Calculated properties

With r2SCAN meta-GGA, we obtain for Zr<sub>5</sub>CaBa<sub>4</sub>O<sub>15</sub> in P4/mmm a volumetric mass density of 5.82 g/cc, an energy above the convex hull of competing phases of 40 meV atom⁻¹ and an E<sub>coh</sub> of 6.81 eV per atom.

With r²SCAN+U, we obtain for Co<sub>5</sub>MgSr<sub>12</sub>Si<sub>12</sub>O<sub>42</sub> in P1 a volumetric mass density of 3.95 g/cc and an energy above the convex hull of competing phases of 0 meV atom⁻¹.

With r2SCAN meta-GGA, we obtain for Pd<sub>2</sub>LaB<sub>2</sub>C in I4/mmm a volumetric mass density of 7.93 g/cc, an energy above the convex hull of competing phases of 29 meV atom⁻¹, an E<sub>coh</sub> of 5.93 eV per atom and a DOS at the Fermi level of 0.32 per eV per atom.

With r2SCAN meta-GGA, we obtain for SnNi<sub>6</sub>Cr in P-6m2 a volumetric mass density of 9.16 g/cc, an energy above the convex hull of competing phases of 62 meV atom⁻¹, an E<sub>coh</sub> of 4.34 eV per atom and a DOS at the Fermi level of 1.01 per eV per atom.

Calculations on Pt<sub>5</sub>La in P6/mmm with r2SCAN meta-GGA yield a volumetric mass density of 16.51 g/cc, an energy above the convex hull of competing phases of -109 meV atom⁻¹, an E<sub>coh</sub> of 6.22 eV per atom and a DOS at the Fermi level of 0.66 per eV per atom.

With r2SCAN meta-GGA, we obtain for Ti<sub>5</sub>Al<sub>2</sub>Mg<sub>2</sub>O<sub>15</sub> in C2/m a volumetric mass density of 3.88 g/cc, an energy above the convex hull of competing phases of 79 meV atom⁻¹ and an E<sub>coh</sub> of 6.40 eV per atom.

Calculations on RuMn<sub>2</sub>Ge<sub>5</sub> in P-4n2 with r2SCAN meta-GGA yield a volumetric mass density of 7.93 g/cc, an energy above the convex hull of competing phases of 128 meV atom⁻¹, an E<sub>coh</sub> of 4.07 eV per atom and a DOS at the Fermi level of 0.17 per eV per atom.

Calculations on Nb<sub>4</sub>Co<sub>2</sub>S<sub>13</sub> in C2/m with r²SCAN+rVV10 yield a volumetric mass density of 4.16 g/cc, an energy above the convex hull of competing phases of 101 meV atom⁻¹, an E<sub>coh</sub> of 4.91 eV per atom and a DOS at the Fermi level of 0.10 per eV per atom.

Calculations on In<sub>3</sub>Cd<sub>2</sub>Co<sub>2</sub>Zr<sub>4</sub> in Pbam with r2SCAN meta-GGA yield a volumetric mass density of 7.97 g/cc, an energy above the convex hull of competing phases of 84 meV atom⁻¹, an E<sub>coh</sub> of 4.05 eV per atom and a DOS at the Fermi level of 0.48 per eV per atom.

Calculations on CuLa<sub>2</sub>Te<sub>4</sub> in P2<sub>1</sub> with r²SCAN+rVV10 yield a volumetric mass density of 6.62 g/cc, an energy above the convex hull of competing phases of 33 meV atom⁻¹, an E<sub>coh</sub> of 4.58 eV per atom and a DOS at the Fermi level of 0.07 per eV per atom. Experimentally, Cu0.5LaTe2 (alloy, orthorhombic, Pbcm) has a density of 6.84 g/cm³ (X-ray density).

With r2SCAN meta-GGA, we obtain for Zr<sub>5</sub>CSb<sub>3</sub> in P6<sub>3</sub>/mcm a volumetric mass density of 7.70 g/cc, an energy above the convex hull of competing phases of -11 meV atom⁻¹, an E<sub>coh</sub> of 5.74 eV per atom and a DOS at the Fermi level of 0.69 per eV per atom.

Calculations on LaKGeSe<sub>4</sub> in P2<sub>1</sub> with r²SCAN+rVV10 yield a volumetric mass density of 4.57 g/cc, an energy above the convex hull of competing phases of -25 meV atom⁻¹ and an E<sub>coh</sub> of 4.24 eV per atom.

Calculations on Ta<sub>2</sub>BaRb<sub>2</sub>O<sub>7</sub> in I4/mmm with r2SCAN meta-GGA yield a volumetric mass density of 7.03 g/cc, an energy above the convex hull of competing phases of -43 meV atom⁻¹ and an E<sub>coh</sub> of 6.25 eV per atom.

With r2SCAN meta-GGA, we obtain for Al<sub>2</sub>Co<sub>5</sub>Mn in P4/mmm a volumetric mass density of 7.32 g/cc, an energy above the convex hull of competing phases of -2 meV atom⁻¹, an E<sub>coh</sub> of 4.57 eV per atom and a DOS at the Fermi level of 0.23 per eV per atom.

Calculations on Mo<sub>7</sub>NiBa<sub>24</sub>O<sub>48</sub> in P1 with r2SCAN meta-GGA yield a volumetric mass density of 6.19 g/cc, an energy above the convex hull of competing phases of 24 meV atom⁻¹ and an E<sub>coh</sub> of 5.58 eV per atom.

With r2SCAN meta-GGA, we obtain for AlMg in P4/mmm a volumetric mass density of 2.26 g/cc, an energy above the convex hull of competing phases of 24 meV atom⁻¹, an E<sub>coh</sub> of 2.64 eV per atom and a DOS at the Fermi level of 0.37 per eV per atom.